Q: What does B2GP-PLYP-D3(BJ)//ωB97X-D3(BJ) give for dissociative electron attachment to gas-phase BiBr3 yielding BiBr2⁻ + Br (remark: not checked against measurements)?
A: The minimum energy thermochemically required for the reaction at 0 K is 0.10 eV.

Q: What does PBE0-D3(BJ)//ωB97X-D3(BJ) give for the gas-phase DEA channel SnH2(py) + e⁻ → SnH2⁻ + py (py: pyridine) (remark: not checked against measurements)?
A: The minimum energy thermochemically required for the reaction at 0 K is -0.28 eV.

Task: estimate the CCSD(T)//ωB97X-D3(BJ) result for electron-impact polar dissociation of S(OH) gas to OH⁻ + S⁺ (remark: not checked against measurements).
Answer: minimum energy thermochemically required for the reaction at 0 K 11.67 eV

Task: estimate the ωB97M-V//ωB97X-D3(BJ) result for the gas-phase dissociative ionization e⁻ + C2H3Cl → CHClCH + H⁺ + 2 e⁻ (parent molecule: chloroethylene).
Answer: minimum energy thermochemically required for the reaction at 0 K 18.23 eV

Task: estimate the r2SCAN-D4//ωB97X-D3(BJ) result for the dissociation of an isolated HfI3 molecule into HfI2 and I⁻ upon capture of a free electron (remark: not checked against measurements).
Answer: minimum energy thermochemically required for the reaction at 0 K 0.88 eV

Q: What does PBE0-D3(BJ)//ωB97X-D3(BJ) give for the gas-phase EI fragmentation pathway SiH2F + e⁻ → SiH2 + F⁺ + 2e⁻ (remark: not checked against measurements)?
A: The minimum energy thermochemically required for the reaction at 0 K is 22.85 eV.

Task: estimate the ωB97M-V//ωB97X-D3(BJ) result for the dissociation of an isolated MoCl3Br2 molecule into MoCl3Br and Br⁻ upon capture of a free electron (remark: not checked against measurements).
Answer: minimum energy thermochemically required for the reaction at 0 K -2.24 eV

Q: What does CCSD(T)//ωB97X-D3(BJ) give for dissociative electron attachment to gas-phase SiH2(OH) yielding SiH(OH)⁻ + H (remark: not checked against measurements)?
A: The minimum energy thermochemically required for the reaction at 0 K is 2.04 eV.

Q: What does ωB97M-V//ωB97X-D3(BJ) give for the gas-phase dissociative electron attachment e⁻ + 4-NCC6H4NH2 → C6H6N⁻ (SMILES Nc1cc[c]cc1) + CN (parent molecule: 4-aminobenzonitrile) (remark: not checked against measurements; unsure, as CCSD(T) disagrees)?
A: The minimum energy thermochemically required for the reaction at 0 K is 5.17 eV.

Task: estimate the PBE0-D3(BJ)//ωB97X-D3(BJ) result for the gas-phase dissociative ionization e⁻ + Zn(allyl)Cl → ZnCl + allyl⁺ + 2 e⁻ (remark: not checked against measurements).
Answer: minimum energy thermochemically required for the reaction at 0 K 10.54 eV

Q: What does PBE0-D3(BJ)//ωB97X-D3(BJ) give for the gas-phase dissociative ionization e⁻ + RuCp(CO) → Ru(CO)⁺ + Cp + 2 e⁻ (remark: not checked against measurements)?
A: The minimum energy thermochemically required for the reaction at 0 K is 11.06 eV.

Q: What does PBE0-D3(BJ)//ωB97X-D3(BJ) give for the gas-phase EI fragmentation pathway CoHF2 + e⁻ → CoF2 + H⁺ + 2e⁻ (remark: not checked against measurements)?
A: The minimum energy thermochemically required for the reaction at 0 K is 14.81 eV.

Task: estimate the B2GP-PLYP-D3(BJ)//ωB97X-D3(BJ) result for the gas-phase dissociative ionization e⁻ + MeCp → C5H4⁺ (SMILES [C]1C=CC=C1) + CH3 + 2 e⁻ (parent molecule: methylcyclopentadienyl radical) (remark: not checked against measurements).
Answer: minimum energy thermochemically required for the reaction at 0 K 12.88 eV

Task: estimate the B2GP-PLYP-D3(BJ)//ωB97X-D3(BJ) result for the dissociation of an isolated NClBr2 molecule into NBr2 and Cl⁻ upon capture of a free electron (remark: not checked against measurements).
Answer: minimum energy thermochemically required for the reaction at 0 K -1.96 eV

Q: What does B2GP-PLYP-D3(BJ)//ωB97X-D3(BJ) give for the gas-phase EI fragmentation pathway VOF3 + e⁻ → VOF2 + F⁺ + 2e⁻ (remark: not checked against measurements)?
A: The minimum energy thermochemically required for the reaction at 0 K is 22.61 eV.

Q: What does CCSD(T)//ωB97X-D3(BJ) give for the gas-phase ion-pair formation e⁻ + Me-amd → CH3NC(CH3)NCH2⁺ + H⁻ + e⁻ (parent molecule: the neutral radical of the N,N'-dimethylacetamidinato ligand) (remark: not checked against measurements)?
A: The minimum energy thermochemically required for the reaction at 0 K is 9.48 eV.